Simulation summary

| Compound | System | Method | Remark | Reaction enthalpy ΔH at T = 298 K [eV] |
|---|---|---|---|---|
| reaction Ru(CH2CHCHCH2)(PhEt)(g) + 4 CH3OH(g) → Ru(s) + 6 C2H4(g) + 4 HCHO(g) | PhEt: ethylbenzene | ωB97M(2) with measured sublimation enthalpies | the same calculation in ωB97M-V missed its lab check | 5.62 |
| reaction Rh(hfac)(CO)2(g) + 3/8 Al(CH3)3(g) → Rh(s) + 3/8 Al(hfac)(CH3)2(g) + 1/2 Hhfac(g) + 3/8 CH2CF2(g) + 9/4 CO(g) | Hhfac: hexafluoroacetylacetone (enol), hfac: hexafluoroacetylacetonate | CCSD(T) with measured sublimation enthalpies | - | 0.23 |